First-principles data

wurtzite GaN [P63mc], Mn on Ga's site next to a vacancy of N, charge +3, spin 2, about Cs symmetry, nucleus: Ga with 4 N at 1.92 to 1.98 Å, 2.97 Å from the atom with the most spin, mean of 2 alike; DD-PBE0 on HSE06 geometries (remark: the isotropic part lacks core polarization); isotropic ⁶⁹Ga hyperfine coupling a 11.8 MHz; axial ⁶⁹Ga hyperfine coupling b (A∥ = a + 2b) 1.28 MHz
β-Ga2O3 [C2/m], Ir on Ga's site, charge +1, spin 1/2, on the Ga site with 6 O at a mean 2.00 Å, about Cs symmetry, nucleus: Ga with 4 O at 1.82 to 1.88 Å, 3.37 Å from the atom with the most spin, mean of 2 alike; HSE06 (remark: the isotropic part lacks core polarization); isotropic ⁶⁹Ga hyperfine coupling a -15.5 MHz; axial ⁶⁹Ga hyperfine coupling b (A∥ = a + 2b) -0.47 MHz